compound, space group, system, functional, "distance from the Er atom to its nearest neighbour, O (charge +1) [Å]", displacement of the Er atom from the lattice site (charge +1) [Å], "distance from the Er atom to its nearest neighbour, O (charge 0) [Å]", displacement of the Er atom from the lattice site (charge 0) [Å], "distance from the Er atom to its nearest neighbour, O (charge -1) [Å]", displacement of the Er atom from the lattice site (charge -1) [Å]
wurtzite BeO, P63mc, Er on Be's site, DD-RSH-CAM, 2.03, 0.05, 2.06, 0.16, 2.04, 0.30